First-principles data

DFT (r2SCAN) gives N trapped at a vacancy of Rh in RhAl in Pm-3m (N next to 4 Al and 1 Rh) (remark: not checked against measurements) an E_b of interstitial N to the vacancy (no ZPE, E_b > 0 for attraction) of 2.39 eV and a binding energy E_b between the vacancy and the N interstitial (zero-point vibrations included, positive if binding is favourable) of 2.39 eV.
DFT (r2SCAN) predicts that N at a vacancy trap on the Al sublattice of AlNi in Pm-3m (N next to 2 Ni and 3 Al, one Ni atom moved from its own site to a site of Al) (remark: not checked against measurements; the lone vacancy reconstructs, with one Ni atom moved from its own site to a site of Al) has an E_b of interstitial N to the vacancy (no ZPE, E_b > 0 for attraction) of 1.17 eV and a binding energy E_b between the vacancy and the N interstitial (zero-point vibrations included, positive if binding is favourable) of 1.17 eV.
r2SCAN+rVV10 on rescaled r2SCAN geometries gives N trapped at a vacancy of Os in OsAl in Pm-3m (N next to 2 Al and 3 Os) (remark: not checked against measurements) an E_b of interstitial N to the vacancy (no ZPE, E_b > 0 for attraction) of 0.65 eV and a vacancy trap binding energy for the nitrogen interstitial (attraction positive, r2SCAN ZPVE included) of 0.65 eV.